{"compound": "monoclinic Mg10TlIn", "space_group": "C2", "system": "ε_biax = -3.6% in the (001) plane", "method": "PBEsol", "remark": "doubtful", "elastic strain energy [meV/atom]": 13.15}
{"compound": "GeSc2Se2Te2", "space_group": "I-4m2", "system": "+2.25% uniaxial strain along [100], other dimensions held", "method": "PET-OMAD-S (machine-learned potential)", "elastic strain energy [meV/atom]": 5.143, "σ (uniaxial, tension positive) [GPa]": 2.720}
{"compound": "monoclinic ordered Ga0.75Al0.25P0.5As0.5", "space_group": "Pm", "system": "ε_biax = +1.6% in the (001) plane", "method": "LDA", "elastic strain energy [meV/atom]": 5.743, "⟨σ_∥⟩ (tension positive) [GPa]": 2.698}
{"compound": "tetragonal Hf2CN", "space_group": "P4/mmm", "system": "ε_biax = -1.6% in the (001) plane", "method": "PBEsol", "remark": "doubtful", "elastic strain energy [meV/atom]": 13.49}